First-principles data

Q: What does r2SCAN+rVV10 give for trigonal InB5N5P [#156]?
A: The DOS near EF (about ±0.4 eV) is 0.142 states/eV per atom.

Q: What does DFT-PBEsol give for a 2D sheet of ordered TiS0.5Se1.5?
A: The calculated bandgap energy is 0.00 eV.